First-principles data

Ga4B2N3As3 [Cm] by MS2 => average DOS within approximately ±0.4 eV of the Fermi level 0.202 states/eV per atom
Ti2WMoAl12 [I4/mmm], at 6 GPa by DFT (PBE) => average DOS within approximately ±0.4 eV of the Fermi level 0.314 states/eV per atom
Cd3Sn2ZnO6 [P4mm] by DFT (r2SCAN) => average DOS within approximately ±0.4 eV of the Fermi level 0.048 states/eV per atom
Sc2YN3 [C2/m, No. 12], using the Sc2InN3 cell parameters by DFT (PBEsol) => average DOS within approximately ±0.4 eV of the Fermi level 0.044 states/eV per atom